DFT results

interstitial H in amorphous In-Ga-Zn oxide (In:Ga:Zn = 1:1:2) (162-atom sample no. 7) was studied in HISS + transition-state theory with r²SCAN prefactors (remark: a learned potential made the glass; the activation energy is too high, to judge by measurements; corrected for the glass's own relaxation), where its activation energy of the defect's diffusivity (charge +1, 100 to 400 °C) equals 1.21 eV and its log10 of the diffusivity's Arrhenius prefactor in cm²/s (charge +1, 100 to 400 °C) equals -1.3.

interstitial hydrogen in amorphous indium gallium oxide (In:Ga = 1:2) (N = 180 atoms, sample 3) was studied in HSE06 + transition-state theory with r²SCAN prefactors (remark: a learned potential made the glass; the activation energy is too high, to judge by measurements), where its activation energy of the defect's diffusivity (charge +1, 100 to 400 °C) equals 1.16 eV and its log10 of the diffusivity's Arrhenius prefactor in cm²/s (charge +1, 100 to 400 °C) equals -1.1.

oxygen vacancy in amorphous In–Ga–Zn–O (In:Ga:Zn = 2:1:3) (N = 162 atoms, sample 6) was studied in HISS + transition-state theory with r²SCAN prefactors (remark: a learned potential made the glass; not checked against measurements; the highest saddle's energy is only estimated), where its activation energy of the defect's diffusivity (charge +2, 100 to 400 °C) equals 1.49 eV and its log10 of the diffusivity's Arrhenius prefactor in cm²/s (charge +2, 100 to 400 °C) equals -2.0.

Within HISS + transition-state theory with r²SCAN prefactors, oxygen vacancy in amorphous In–Ga–Zn–O (In:Ga:Zn = 4:1:1) (N = 174 atoms, sample 7) (remark: a learned potential made the glass; not checked against measurements) is found to have an activation energy of the defect's diffusivity (charge +2, 100 to 400 °C) of 1.70 eV and a log10 of the diffusivity's Arrhenius prefactor in cm²/s (charge +2, 100 to 400 °C) of -1.7.

Within HSE06 (relaxed in HSE06) + transition-state theory with r²SCAN prefactors, O-site vacancy in an amorphous InGaZnO$_4$ model cooled at 3 K/ps (N = 168 atoms, sample 1) (remark: a learned potential made the glass; not checked against measurements; the highest saddle's energy is only estimated) is found to have an activation energy of the defect's diffusivity (charge +2, 100 to 400 °C) of 1.56 eV and a log10 of the diffusivity's Arrhenius prefactor in cm²/s (charge +2, 100 to 400 °C) of -0.3.

Within HISS + transition-state theory with r²SCAN prefactors, interstitial hydrogen in amorphous indium zinc oxide (In:Zn = 2:1) (N = 168 atoms, sample 1) (remark: a learned potential made the glass; the activation energy is too high, to judge by measurements) is found to have an activation energy of the defect's diffusivity (charge +1, 100 to 400 °C) of 1.46 eV and a log10 of the diffusivity's Arrhenius prefactor in cm²/s (charge +1, 100 to 400 °C) of -0.1.

Within HSE06 (relaxed in HSE06) + transition-state theory with r²SCAN prefactors, hydrogen interstitial defect in amorphous In-Ga-Zn oxide of metal composition In:Ga:Zn = 3:1:2 (N = 168 atoms, sample 7) (remark: a learned potential made the glass; the activation energy is too high, to judge by measurements) is found to have an activation energy of the defect's diffusivity (charge +1, 100 to 400 °C) of 1.38 eV and a log10 of the diffusivity's Arrhenius prefactor in cm²/s (charge +1, 100 to 400 °C) of -0.5.

oxygen vacancy in amorphous In–Ga–Zn–O (In:Ga:Zn = 2:1:1) (N = 171 atoms, sample 3) was studied in r²SCAN + transition-state theory (remark: a learned potential made the glass; not checked against measurements), where its activation energy of the defect's diffusivity (charge +2, 100 to 400 °C) equals 1.33 eV and its log10 of the diffusivity's Arrhenius prefactor in cm²/s (charge +2, 100 to 400 °C) equals -0.1.

Within r²SCAN + transition-state theory, hydrogen interstitial defect in amorphous In-Ga-Zn oxide of metal composition In:Ga:Zn = 1:3:6 (N = 154 atoms, sample 2) (remark: a learned potential made the glass; the activation energy is too high, to judge by measurements) is found to have an activation energy of the defect's diffusivity (charge +1, 100 to 400 °C) of 1.24 eV and a log10 of the diffusivity's Arrhenius prefactor in cm²/s (charge +1, 100 to 400 °C) of -0.8.

Within HSE06 (relaxed in HSE06) + transition-state theory with r²SCAN prefactors, interstitial hydrogen in amorphous indium zinc oxide (In:Zn = 1:3) (N = 153 atoms, sample 7) (remark: a learned potential made the glass; the activation energy is too high, to judge by measurements; the highest saddle's energy is only estimated) is found to have an activation energy of the defect's diffusivity (charge +1, 100 to 400 °C) of 1.31 eV and a log10 of the diffusivity's Arrhenius prefactor in cm²/s (charge +1, 100 to 400 °C) of -0.4.

Within r²SCAN + transition-state theory, V_O in a-In-Ga-O (In:Ga = 1:5) (N = 180 atoms, sample 4) (remark: a learned potential made the glass; not checked against measurements; corrected for the glass's own relaxation) is found to have an activation energy of the defect's diffusivity (charge +2, 100 to 400 °C) of 1.14 eV and a log10 of the diffusivity's Arrhenius prefactor in cm²/s (charge +2, 100 to 400 °C) of -0.9.

oxygen vacancy in amorphous In–Ga–Zn–O (In:Ga:Zn = 1:4:1) (N = 174 atoms, sample 2) was studied in HSE06 + transition-state theory with r²SCAN prefactors (remark: a learned potential made the glass; not checked against measurements), where its activation energy of the defect's diffusivity (charge +2, 100 to 400 °C) equals 1.14 eV and its log10 of the diffusivity's Arrhenius prefactor in cm²/s (charge +2, 100 to 400 °C) equals -1.9.

Within HSE06 (relaxed in HSE06) + transition-state theory with r²SCAN prefactors, interstitial hydrogen in amorphous indium gallium oxide (In:Ga = 3:1) (averaged across samples) (remark: a learned potential made the glass; the activation energy is too high, to judge by measurements) is found to have an activation energy of the defect's diffusivity (charge +1, 100 to 400 °C) of 1.21 eV.

interstitial hydrogen in amorphous gallium zinc oxide (Ga:Zn = 1:5) (N = 150 atoms, sample 6) was studied in HSE06 (relaxed in HSE06) + transition-state theory with r²SCAN prefactors (remark: a learned potential made the glass; the activation energy is too high, to judge by measurements), where its activation energy of the defect's diffusivity (charge +1, 100 to 400 °C) equals 1.37 eV and its log10 of the diffusivity's Arrhenius prefactor in cm²/s (charge +1, 100 to 400 °C) equals -1.7.

Within HSE06 (relaxed in HSE06) + transition-state theory with r²SCAN prefactors, interstitial hydrogen in amorphous indium gallium oxide (In:Ga = 2:1) (N = 180 atoms, sample 3) (remark: a learned potential made the glass; the activation energy is too high, to judge by measurements) is found to have an activation energy of the defect's diffusivity (charge +1, 100 to 400 °C) of 1.45 eV and a log10 of the diffusivity's Arrhenius prefactor in cm²/s (charge +1, 100 to 400 °C) of -0.9.

Within HSE06 (relaxed in HSE06) + transition-state theory with r²SCAN prefactors, interstitial hydrogen in amorphous indium tungsten oxide (In:W = 14:1) (N = 156 atoms, sample 1) (remark: a learned potential made the glass; the activation energy is too high, to judge by measurements) is found to have an activation energy of the defect's diffusivity (charge +1, 100 to 400 °C) of 1.26 eV and a log10 of the diffusivity's Arrhenius prefactor in cm²/s (charge +1, 100 to 400 °C) of -2.0.

hydrogen interstitial defect in amorphous In-Ga-Zn oxide of metal composition In:Ga:Zn = 3:1:1 (N = 168 atoms, sample 2) was studied in HISS + transition-state theory with r²SCAN prefactors (remark: a learned potential made the glass; the activation energy is too high, to judge by measurements; the highest saddle's energy is only estimated), where its activation energy of the defect's diffusivity (charge +1, 100 to 400 °C) equals 1.41 eV and its log10 of the diffusivity's Arrhenius prefactor in cm²/s (charge +1, 100 to 400 °C) equals -0.8.

V_O in a-In-Ga-O (In:Ga = 1:1) (N = 180 atoms, sample 3) was studied in HISS + transition-state theory with r²SCAN prefactors (remark: a learned potential made the glass; not checked against measurements; the highest saddle's energy is only estimated; corrected for the glass's own relaxation), where its activation energy of the defect's diffusivity (charge +2, 100 to 400 °C) equals 1.72 eV and its log10 of the diffusivity's Arrhenius prefactor in cm²/s (charge +2, 100 to 400 °C) equals -1.2.

V_O in a-In-Zn-O (In:Zn = 5:1) (N = 174 atoms, sample 5) was studied in HSE06 (relaxed in HSE06) + transition-state theory with r²SCAN prefactors (remark: a learned potential made the glass; not checked against measurements; corrected for the glass's own relaxation), where its activation energy of the defect's diffusivity (charge +2, 100 to 400 °C) equals 0.96 eV and its log10 of the diffusivity's Arrhenius prefactor in cm²/s (charge +2, 100 to 400 °C) equals -2.1.

Within DD-PBE0 + transition-state theory with r²SCAN prefactors, interstitial H in amorphous In-Sn-Zn oxide (In:Sn:Zn = 3:1:2) (145-atom sample no. 4) (remark: a learned potential made the glass; the activation energy is too high, to judge by measurements) is found to have an activation energy of the defect's diffusivity (charge +1, 100 to 400 °C) of 1.08 eV and a log10 of the diffusivity's Arrhenius prefactor in cm²/s (charge +1, 100 to 400 °C) of -2.1.

amorphous Ga$_2$O$_3$ with an O vacancy (N = 180 atoms, sample 8) was studied in DD-PBE0 + transition-state theory with r²SCAN prefactors (remark: a learned potential made the glass; not checked against measurements), where its activation energy of the defect's diffusivity (charge +2, 100 to 400 °C) equals 1.39 eV and its log10 of the diffusivity's Arrhenius prefactor in cm²/s (charge +2, 100 to 400 °C) equals -1.9.

oxygen vacancy in amorphous In–Ga–Zn–O (In:Ga:Zn = 2:1:2) (N = 161 atoms, sample 5) was studied in HSE06 (relaxed in HSE06) + transition-state theory with r²SCAN prefactors (remark: a learned potential made the glass; not checked against measurements; corrected for the glass's own relaxation), where its activation energy of the defect's diffusivity (charge +2, 100 to 400 °C) equals 1.41 eV and its log10 of the diffusivity's Arrhenius prefactor in cm²/s (charge +2, 100 to 400 °C) equals -2.9.

Within HSE06 + transition-state theory with r²SCAN prefactors, interstitial hydrogen in amorphous gallium zinc oxide (Ga:Zn = 2:1) (averaged across samples) (remark: a learned potential made the glass; the activation energy is too high, to judge by measurements) is found to have an activation energy of the defect's diffusivity (charge +1, 100 to 400 °C) of 1.21 eV.

Within DD-PBE0 + transition-state theory with r²SCAN prefactors, interstitial H in amorphous In-Ga-Zn oxide (In:Ga:Zn = 1:1:4) (156-atom sample no. 5) (remark: a learned potential made the glass; the activation energy is too high, to judge by measurements) is found to have an activation energy of the defect's diffusivity (charge +1, 100 to 400 °C) of 1.39 eV and a log10 of the diffusivity's Arrhenius prefactor in cm²/s (charge +1, 100 to 400 °C) of -0.3.

Within HSE06 (relaxed in HSE06) + transition-state theory with r²SCAN prefactors, V_O in a-In-Zn-O (In:Zn = 1:5) (N = 150 atoms, sample 3) (remark: a learned potential made the glass; not checked against measurements; corrected for the glass's own relaxation; a lower path may be missing) is found to have an activation energy of the defect's diffusivity (charge +2, 100 to 400 °C) of 1.17 eV and a log10 of the diffusivity's Arrhenius prefactor in cm²/s (charge +2, 100 to 400 °C) of -1.5.

Within HSE06 + transition-state theory with r²SCAN prefactors, oxygen vacancy in amorphous In–Ga–Zn–O (In:Ga:Zn = 5:1:6) (N = 162 atoms, sample 6) (remark: a learned potential made the glass; not checked against measurements) is found to have an activation energy of the defect's diffusivity (charge +2, 100 to 400 °C) of 0.85 eV and a log10 of the diffusivity's Arrhenius prefactor in cm²/s (charge +2, 100 to 400 °C) of -1.8.

Within HSE06 + transition-state theory with r²SCAN prefactors, hydrogen interstitial defect in amorphous In-Ga-Zn oxide of metal composition In:Ga:Zn = 10:1:1 (N = 177 atoms, sample 4) (remark: a learned potential made the glass; the activation energy is too high, to judge by measurements) is found to have an activation energy of the defect's diffusivity (charge +1, 100 to 400 °C) of 1.43 eV and a log10 of the diffusivity's Arrhenius prefactor in cm²/s (charge +1, 100 to 400 °C) of -2.2.

V_O in a-In-Zn-O (In:Zn = 1:1) (N = 162 atoms, sample 1) was studied in HISS + transition-state theory with r²SCAN prefactors (remark: a learned potential made the glass; not checked against measurements; corrected for the glass's own relaxation), where its activation energy of the defect's diffusivity (charge +2, 100 to 400 °C) equals 1.30 eV and its log10 of the diffusivity's Arrhenius prefactor in cm²/s (charge +2, 100 to 400 °C) equals -0.9.

Within HSE06 (relaxed in HSE06) + transition-state theory with r²SCAN prefactors, an O vacancy in amorphous In-Ga-Zn oxide (In:Ga:Zn = 1:3:2) (168-atom sample no. 2) (remark: a learned potential made the glass; not checked against measurements) is found to have an activation energy of the defect's diffusivity (charge +2, 100 to 400 °C) of 1.97 eV and a log10 of the diffusivity's Arrhenius prefactor in cm²/s (charge +2, 100 to 400 °C) of -0.7.